Relaxed structures from a DFT study of interstitial H at the P core of the 30° Shockley partial in InP (F-43m)

They can include metastable forms and reference structures, such as a clean host or a free molecule. Learned potentials proposed many of the starting structures, and made any amorphous part.

The defect in the dipole's cell (HIn288P288, net moment 1 μB), relaxed in r2SCAN:
577
Lattice="22.3452 -20.4671 0.9988 21.172 20.4671 -0.9253 0 0 16.707" pbc="T T T"
P 13.01 9.786 -0.41
In 15.437 10.627 -0.28
In 29.918 10.672 -0.33
P 15.47 13.192 -0.255
P 17.894 6.382 -0.233
P 25.147 6.379 -0.193
In 20.311 7.225 -0.193
In 27.55 7.234 -0.249
P 20.291 9.783 -0.208
P 27.523 9.789 -0.249
In 22.704 10.634 -0.199
P 22.716 13.192 -0.157
In 17.896 14.038 -0.174
In 25.126 14.051 -0.184
In 25.215 3.825 -0.134
P 17.969 16.598 -0.082
P 25.174 16.608 -0.101
In 20.397 17.465 -0.055
In 15.74 0.425 0.048
H 10.271 -0.59 0.076
P 13.352 -0.43 0.119
In 27.995 -2.985 0.237
In 13.483 -2.985 0.291
P 32.975 -3.749 0.375
In 11.149 -6.416 0.536
In 32.95 -6.335 0.483
P 8.741 -7.255 0.638
P 11.115 -3.875 0.583
In 6.411 -2.991 0.766
In 35.417 -2.95 0.842
P 6.58 -0.432 0.928
In 4.198 0.439 1.014
P 42.947 -0.442 1.095
In 40.559 0.426 1.156
P 4.422 2.994 1.247
P 35.629 -0.408 1.266
In 6.862 3.84 1.31
P 6.924 6.4 1.412
In 35.944 3.901 1.515
P 35.975 6.443 1.556
In 9.365 7.203 1.604
P 11.858 2.902 1.704
P 33.536 3.135 1.707
In 31.145 7.294 1.706
P 31.135 9.835 1.736
In 11.798 10.664 1.66
In 14.274 3.796 1.836
P 14.238 6.364 1.757
P 28.764 6.391 1.832
In 16.66 7.217 1.844
P 16.654 9.78 1.818
In 26.317 10.636 1.847
P 19.187 2.975 1.944
In 28.816 3.836 1.894
P 21.528 6.378 1.901
In 23.937 7.227 1.895
P 23.91 9.782 1.887
In 19.074 10.628 1.878
P 19.097 13.189 1.917
P 26.318 13.189 1.892
In 21.513 14.045 1.937
P 31.289 -0.455 2.023
P 26.426 2.969 1.959
In 21.595 3.822 1.965
P 21.575 16.603 2.029
In 23.991 17.474 2.006
P 16.962 -0.433 2.137
P 24.179 -0.443 2.104
In 19.352 0.424 2.104
In 26.573 0.417 2.076
In 21.944 -16.62 2.248
In 12.065 0.37 2.21
P 19.532 -17.484 2.294
P 22.01 -14.062 2.334
In 24.427 -13.21 2.339
In 21.996 -6.392 2.334
P 21.93 -3.838 2.254
In 17.086 -2.985 2.282
In 24.341 -2.994 2.266
In 33.532 0.666 2.266
In 17.209 -13.187 2.396
P 24.448 -10.65 2.369
P 17.206 -10.637 2.424
In 19.615 -9.791 2.373
In 26.869 -9.808 2.413
P 19.586 -7.237 2.351
P 26.859 -7.247 2.382
In 14.753 -6.392 2.437
P 14.692 -3.842 2.377
P 29.236 -3.839 2.357
In 31.658 -2.973 2.406
In 29.28 -6.402 2.457
P 31.73 -10.685 2.553
In 12.377 -9.808 2.554
P 12.361 -7.265 2.596
P 34.166 -7.224 2.599
In 7.548 -6.417 2.747
In 9.947 -2.955 2.717
In 36.601 -6.41 2.823
P 7.569 -3.875 2.83
P 36.662 -3.846 2.912
In 39.112 -3.017 3.013
In 7.845 0.424 3.026
P 2.984 -0.432 3.084
In 0.594 0.433 3.141
P 39.369 -0.465 3.231
In 36.995 0.387 3.328
P 8.08 2.974 3.4
P 10.086 -0.554 3.457
P 37.109 2.962 3.564
In 10.55 3.715 3.726
P 10.577 6.309 3.715
In 34.779 7.276 3.66
In 32.363 3.999 3.81
P 32.348 6.519 3.799
In 12.994 7.201 3.825
P 13.007 9.78 3.767
In 29.926 10.649 3.843
P 17.89 6.377 3.943
In 27.553 7.236 3.924
P 27.525 9.787 3.926
In 15.431 10.628 3.897
P 15.459 13.195 3.923
P 15.54 2.957 3.952
P 30.029 2.974 3.971
In 17.951 3.82 4.016
In 25.215 3.823 4.04
P 25.152 6.377 3.981
In 20.307 7.223 3.983
P 20.288 9.78 3.967
In 22.701 10.632 3.977
P 22.713 13.19 4.018
In 17.885 14.036 4.007
In 25.123 14.05 3.989
In 30.106 0.403 4.129
P 22.817 2.969 4.06
P 17.947 16.596 4.109
P 25.17 16.607 4.079
In 20.371 17.464 4.125
P 27.732 -0.456 4.201
P 20.587 -0.436 4.19
In 15.766 0.409 4.233
In 22.978 0.417 4.184
P 23.13 -17.476 4.335
In 25.555 -16.616 4.338
In 20.717 -2.987 4.335
P 13.396 -0.453 4.31
In 18.332 -16.623 4.392
P 25.63 -14.056 4.429
In 20.804 -13.207 4.427
P 23.21 -7.243 4.43
In 18.379 -6.393 4.442
P 18.318 -3.841 4.362
P 25.566 -3.848 4.374
In 27.983 -3.001 4.42
P 18.394 -14.064 4.471
In 28.058 -13.212 4.496
P 20.816 -10.649 4.459
P 28.09 -10.646 4.514
In 16.003 -9.795 4.522
In 23.231 -9.801 4.453
P 15.978 -7.248 4.508
In 25.628 -6.404 4.458
In 13.5 -2.996 4.484
P 13.602 -10.653 4.615
In 30.519 -9.805 4.623
P 30.531 -7.228 4.565
P 32.987 -3.745 4.55
In 11.162 -6.447 4.715
In 32.952 -6.334 4.659
P 8.75 -7.276 4.813
P 11.137 -3.915 4.759
In 6.405 -2.981 4.934
In 35.45 -2.991 5.007
P 6.551 -0.423 5.085
In 4.176 0.443 5.193
In 33.565 0.659 5.199
P 42.886 -0.441 5.281
P 35.809 -0.471 5.44
In 40.5 0.429 5.361
P 4.413 2.996 5.428
In 6.859 3.832 5.482
P 6.921 6.394 5.593
In 35.964 3.9 5.666
P 35.981 6.441 5.735
In 9.361 7.199 5.773
In 11.795 10.663 5.834
P 11.826 2.861 5.875
P 33.567 3.11 5.86
P 14.226 6.339 5.931
In 31.14 7.292 5.911
P 31.135 9.828 5.922
In 14.257 3.763 6.005
In 28.808 3.836 6.042
P 28.758 6.389 6.008
In 16.649 7.203 6.018
P 16.647 9.768 5.991
In 26.313 10.623 6.022
P 19.198 2.975 6.115
P 26.419 2.967 6.135
In 21.603 3.824 6.139
P 21.53 6.377 6.075
In 23.938 7.223 6.068
P 23.905 9.777 6.061
In 19.068 10.618 6.053
P 19.092 13.178 6.091
P 26.305 13.174 6.065
In 21.507 14.038 6.11
P 31.455 -0.396 6.198
P 21.56 16.596 6.2
In 23.969 17.472 6.173
P 17.033 -0.445 6.293
P 24.162 -0.446 6.298
In 19.404 0.427 6.274
In 26.548 0.415 6.281
In 21.926 -16.614 6.428
P 21.929 -3.839 6.438
In 24.338 -2.997 6.447
In 12.038 0.325 6.362
P 19.513 -17.481 6.474
P 22.001 -14.056 6.512
In 24.419 -13.201 6.516
P 24.446 -10.642 6.546
P 19.586 -7.239 6.535
In 21.995 -6.394 6.515
P 14.742 -3.878 6.537
P 29.257 -3.82 6.532
In 17.122 -2.995 6.453
In 17.213 -13.187 6.572
P 17.206 -10.637 6.606
In 19.615 -9.792 6.553
In 26.869 -9.799 6.594
P 26.865 -7.236 6.559
In 14.776 -6.423 6.61
In 29.289 -6.386 6.634
In 31.679 -2.93 6.577
P 31.727 -10.688 6.73
In 12.393 -9.864 6.723
P 12.398 -7.335 6.742
P 34.163 -7.225 6.776
In 7.536 -6.448 6.91
In 9.951 -3.125 6.893
In 36.596 -6.409 7.009
P 7.537 -3.906 7
P 36.646 -3.845 7.116
In 39.088 -2.998 7.2
P 2.934 -0.433 7.241
In 7.653 0.421 7.229
In 0.562 0.44 7.302
P 39.291 -0.44 7.442
In 36.906 0.466 7.574
P 8.08 2.948 7.577
P 9.914 -0.651 7.704
P 37.095 3.014 7.758
In 34.773 7.26 7.847
In 10.56 3.715 7.901
P 10.573 6.305 7.887
P 13.005 9.778 7.94
In 32.359 3.896 7.964
P 32.359 6.444 7.97
In 12.993 7.2 7.994
In 29.914 10.644 8.019
P 15.553 2.963 8.118
P 29.999 2.998 8.141
P 17.894 6.38 8.117
In 27.548 7.224 8.104
P 20.286 9.779 8.145
P 27.518 9.776 8.103
In 15.432 10.622 8.071
P 15.464 13.187 8.098
In 30.185 0.457 8.245
P 22.818 2.968 8.24
In 17.963 3.825 8.183
In 25.217 3.823 8.22
P 25.146 6.375 8.159
In 20.31 7.223 8.158
In 22.699 10.627 8.153
P 22.702 13.183 8.194
In 17.889 14.034 8.18
In 25.111 14.036 8.161
P 25.134 16.589 8.246
P 17.955 16.594 8.274
In 20.378 17.464 8.302
P 13.489 -0.49 8.367
P 20.574 -0.436 8.392
P 27.796 -0.437 8.36
In 15.831 0.422 8.352
In 22.965 0.416 8.379
P 23.122 -17.472 8.509
In 25.545 -16.605 8.511
In 20.717 -2.988 8.52
In 18.333 -16.613 8.578
P 25.625 -14.048 8.606
In 20.803 -13.202 8.609
P 20.818 -10.644 8.64
In 23.232 -9.796 8.633
P 23.215 -7.238 8.61
In 18.377 -6.396 8.628
In 25.632 -6.396 8.636
P 18.318 -3.843 8.556
P 25.576 -3.838 8.551
In 13.553 -3.032 8.625
In 27.993 -2.986 8.591
P 18.393 -14.056 8.654
In 28.055 -13.215 8.673
P 28.089 -10.649 8.692
In 15.997 -9.804 8.707
P 15.976 -7.254 8.701
P 30.529 -7.23 8.742
P 32.974 -3.748 8.728
P 13.595 -10.663 8.814
In 30.517 -9.806 8.798
In 11.186 -6.574 8.846
In 32.949 -6.335 8.836
P 11.236 -4.063 8.846
P 8.744 -7.286 8.982
In 6.357 -3.009 9.094
In 35.417 -2.949 9.196
P 6.381 -0.448 9.246
In 4.052 0.468 9.363
P 42.915 -0.444 9.467
In 40.534 0.427 9.519
P 35.634 -0.407 9.622
P 4.404 3.005 9.602
In 6.865 3.823 9.656
P 6.921 6.384 9.771
In 35.945 3.9 9.878
P 35.975 6.442 9.929
In 9.362 7.197 9.949
P 9.969 -0.646 9.959
P 11.895 2.92 10.035
In 11.796 10.662 10.009
P 33.536 3.135 10.065
P 14.246 6.378 10.103
In 31.145 7.287 10.061
P 31.136 9.827 10.09
In 14.306 3.818 10.174
In 28.816 3.833 10.25
P 28.763 6.387 10.187
In 16.669 7.224 10.195
In 23.937 7.225 10.248
P 16.655 9.784 10.17
P 23.908 9.78 10.238
In 19.076 10.629 10.231
In 26.315 10.629 10.197
P 26.312 13.183 10.235
P 19.189 2.975 10.294
P 26.425 2.968 10.315
In 21.597 3.822 10.316
P 21.528 6.377 10.253
P 19.094 13.189 10.27
In 21.51 14.042 10.29
P 31.291 -0.454 10.38
In 12.257 0.399 10.384
In 26.574 0.417 10.436
P 21.563 16.599 10.383
In 23.976 17.467 10.356
P 16.971 -0.435 10.489
P 24.18 -0.443 10.473
In 19.361 0.425 10.466
In 21.929 -16.614 10.607
P 21.933 -3.838 10.62
In 17.111 -2.986 10.639
In 24.343 -2.994 10.626
In 33.536 0.666 10.622
P 19.52 -17.482 10.651
P 22.002 -14.057 10.691
In 24.418 -13.204 10.698
P 24.444 -10.645 10.725
In 19.614 -9.791 10.733
P 19.588 -7.238 10.718
P 26.857 -7.243 10.737
In 21.998 -6.392 10.694
P 14.724 -3.86 10.735
P 29.235 -3.838 10.712
In 17.209 -13.187 10.756
P 17.206 -10.637 10.791
In 26.865 -9.803 10.77
In 14.764 -6.411 10.792
In 29.28 -6.4 10.811
In 9.969 -3.11 10.814
In 31.657 -2.972 10.761
P 31.727 -10.69 10.905
In 12.386 -9.839 10.921
P 12.378 -7.3 10.956
P 34.164 -7.226 10.951
In 7.542 -6.433 11.079
P 7.563 -3.884 11.139
In 36.6 -6.411 11.176
In 7.823 0.421 11.161
P 36.66 -3.847 11.267
In 39.109 -3.018 11.373
P 2.94 -0.44 11.456
In 0.562 0.437 11.514
P 39.367 -0.467 11.602
In 36.994 0.386 11.691
P 8.144 2.926 11.729
P 37.108 2.96 11.926
In 34.776 7.291 12.031
In 10.606 3.731 12.065
P 10.587 6.316 12.06
P 13.01 9.788 12.118
In 32.363 4.003 12.167
P 32.348 6.524 12.157
In 13.005 7.212 12.173
In 15.435 10.633 12.25
In 29.927 10.657 12.191
P 15.54 2.974 12.302
P 30.03 2.977 12.328
P 17.894 6.379 12.296
P 25.151 6.378 12.335
In 20.311 7.224 12.336
In 27.553 7.24 12.277
P 20.291 9.782 12.321
P 27.525 9.792 12.278
In 22.705 10.634 12.33
P 15.462 13.2 12.277
In 25.13 14.052 12.336
P 22.813 2.969 12.416
In 17.959 3.821 12.366
In 25.212 3.823 12.395
P 22.719 13.193 12.368
In 17.889 14.038 12.363
P 25.187 16.611 12.415
In 15.717 0.426 12.539
In 22.964 0.418 12.548
In 30.108 0.406 12.485
P 17.954 16.598 12.466
In 20.38 17.463 12.486
P 13.312 -0.454 12.572
P 27.736 -0.455 12.559
P 20.567 -0.434 12.564
P 23.126 -17.473 12.689
In 25.551 -16.61 12.695
P 18.31 -3.834 12.736
P 25.568 -3.846 12.732
In 20.712 -2.986 12.699
In 18.33 -16.623 12.753
P 18.393 -14.064 12.831
P 25.627 -14.053 12.786
In 20.803 -13.207 12.788
In 28.056 -13.213 12.849
P 20.817 -10.649 12.818
In 23.231 -9.8 12.812
P 23.212 -7.243 12.789
In 18.374 -6.388 12.805
In 25.629 -6.402 12.815
In 13.492 -3.005 12.801
In 27.985 -3 12.776
P 28.091 -10.648 12.866
In 16 -9.787 12.886
P 15.97 -7.237 12.882
P 30.532 -7.23 12.918
P 32.987 -3.747 12.904
P 13.596 -10.635 13.003
In 30.52 -9.807 12.975
In 11.137 -6.401 13.011
In 32.952 -6.336 13.013
P 11.092 -3.835 12.988
P 8.74 -7.262 13.157
In 6.426 -2.988 13.261
P 6.675 -0.426 13.334
In 35.449 -2.993 13.362
In 4.255 0.432 13.483
In 33.565 0.661 13.558
P 42.896 -0.444 13.665
In 40.508 0.427 13.73
P 35.805 -0.474 13.798
P 4.444 2.986 13.764
In 6.891 3.814 13.811
P 6.934 6.38 13.932
In 35.964 3.904 14.024
P 35.982 6.445 14.096
In 9.369 7.199 14.126
P 11.875 2.942 14.233
P 33.567 3.112 14.215
In 11.798 10.664 14.189
P 14.244 6.382 14.286
In 31.141 7.312 14.266
P 16.659 9.786 14.345
P 31.131 9.852 14.278
In 14.299 3.822 14.365
In 28.808 3.845 14.396
P 21.527 6.375 14.431
P 28.761 6.4 14.362
In 16.669 7.225 14.373
In 23.936 7.222 14.423
P 23.906 9.777 14.416
In 19.08 10.63 14.407
In 26.313 10.625 14.377
P 19.106 13.189 14.445
P 26.302 13.177 14.419
P 19.184 2.975 14.474
P 26.42 2.972 14.489
In 21.595 3.819 14.496
In 21.523 14.047 14.465
In 24.011 17.479 14.526
P 31.456 -0.396 14.552
In 19.329 0.422 14.628
In 26.546 0.419 14.635
P 21.593 16.606 14.553
P 16.925 -0.426 14.652
P 24.16 -0.445 14.653
In 12.2 0.441 14.678
P 19.519 -17.483 14.83
In 21.932 -16.618 14.787
P 21.927 -3.838 14.797
In 17.081 -2.978 14.809
In 24.337 -2.995 14.804
P 22.005 -14.06 14.869
In 17.213 -13.183 14.929
In 24.421 -13.203 14.876
P 24.449 -10.644 14.901
In 19.615 -9.79 14.91
In 26.871 -9.799 14.946
P 19.585 -7.236 14.893
P 26.868 -7.237 14.912
In 21.995 -6.393 14.871
P 14.684 -3.834 14.902
P 29.259 -3.821 14.886
In 31.68 -2.931 14.931
P 17.207 -10.634 14.965
In 14.745 -6.389 14.966
In 29.291 -6.388 14.987
P 31.731 -10.689 15.081
In 12.368 -9.775 15.085
P 12.337 -7.221 15.107
P 34.165 -7.224 15.13
In 9.937 -3.15 15.172
In 7.53 -6.447 15.266
P 7.528 -3.905 15.343
In 36.599 -6.408 15.364
P 9.983 -0.611 15.393
P 36.649 -3.844 15.47
In 7.694 0.469 15.534
In 39.092 -2.999 15.556
P 3.047 -0.427 15.581
In 0.645 0.43 15.653
P 39.291 -0.443 15.803
In 36.907 0.464 15.93
P 8.1 2.979 15.932
P 37.1 3.011 16.109
P 10.579 6.32 16.244
In 34.765 7.287 16.193
In 10.58 3.733 16.275
In 32.359 3.905 16.317
P 32.358 6.454 16.321
In 12.999 7.209 16.358
P 15.541 2.972 16.485
P 29.999 3.002 16.493
In 17.955 3.825 16.547
In 30.185 0.461 16.597
P 22.814 2.969 16.594
P 20.548 -0.435 16.728
P 27.798 -0.437 16.71
In 22.945 0.416 16.723
P 23.146 -17.478 16.857
In 18.338 -16.615 16.932
In 25.572 -16.623 16.859
P 18.294 -3.833 16.901
P 25.579 -3.839 16.903
In 20.699 -2.986 16.869
P 18.397 -14.058 17.006
P 25.637 -14.062 16.954
In 20.806 -13.204 16.963
In 28.065 -13.22 17.016
P 28.093 -10.653 17.039
P 20.822 -10.647 16.992
In 23.235 -9.797 16.987
P 15.958 -7.236 17.047
P 23.218 -7.24 16.962
In 18.364 -6.387 16.975
In 25.635 -6.397 16.988
In 15.99 -9.788 17.056
P 30.531 -7.231 17.095
P 13.582 -10.63 17.153
In 30.52 -9.808 17.151
